Simulation summary

We ran DFT (PBE) on LaYAl$_{2}$O$_{6}$ (Pmn2$_{1}$, orthorhombic) and found that its density is 5.78 g/cm³, its energy above competing phases is 30 meV/atom and its cohesive energy is 6.67 eV/atom.
We ran DFT (r2SCAN) on Li2SrIr2O7 (I4/mmm) and found that its density is 7.42 g/cm³, its energy above competing phases is 118 meV/atom, its cohesive energy is 4.78 eV/atom and its states at Fermi level is 0.28 per eV per atom.
We ran DFT (r2SCAN) on NiCuSi (P$\bar{6}$2m, hexagonal) and found that its density is 7.07 g/cm³, its energy above competing phases is 88 meV/atom, its cohesive energy is 4.64 eV/atom and its states at Fermi level is 0.30 per eV per atom.
We ran DFT (r2SCAN) on LiBC$_{2}$ (C2/m, monoclinic) and found that its density is 2.08 g/cm³, its cohesive energy is 6.00 eV/atom and its states at Fermi level is 0.03 per eV per atom.
We ran DFT (r2SCAN) on La$_{2}$Pd$_{3}$Cu$_{14}$ (R$\bar{3}$m, rhombohedral) and found that its density is 8.78 g/cm³, its cohesive energy is 4.11 eV/atom and its states at Fermi level is 0.33 per eV per atom.
When CsNaHfF6 (P4/nmm) is calculated with DFT (r2SCAN), the density is 4.28 g/cm³, the energy above competing phases is 27 meV/atom and the cohesive energy is 5.15 eV/atom.
We ran DFT (PBE) on UOsSn (F-43m) and found that its density is 12.88 g/cm³, its energy above competing phases is 262 meV/atom, its cohesive energy is 5.85 eV/atom and its states at Fermi level is 1.75 per eV per atom.
In experiments on Rb2CrO4 (Pnma), the density is 3.518 g/cm³ (298 K). When Rb$_{2}$CrO$_{4}$ (P$\bar{3}$m1, trigonal) is calculated with r²SCAN+U, the density is 3.50 g/cm³ and the energy above competing phases is 35 meV/atom.
We ran DFT (r2SCAN) on MnFe$_{6}$Ga (Fm$\bar{3}$m, cubic) and found that its density is 7.97 g/cm³, its cohesive energy is 4.25 eV/atom and its states at Fermi level is 0.399 per eV per atom.
When CeCu2Al7 (Cmmm, orthorhombic) is calculated with DFT (PBE), the density is 4.36 g/cm³, the energy above competing phases is 60 meV/atom, the cohesive energy is 3.77 eV/atom and the states at Fermi level is 0.72 per eV per atom.
We ran r²SCAN+rVV10 on NbSiSe (P4/nmm, tetragonal) and found that its density is 6.00 g/cm³, its energy above competing phases is 29 meV/atom, its cohesive energy is 5.53 eV/atom and its states at Fermi level is 0.38 per eV per atom.
When TlRhSnBr$_{6}$ (C2, monoclinic) is calculated with vdW-DF-cx, the density is 5.84 g/cm³ and the energy above competing phases is 20 meV/atom.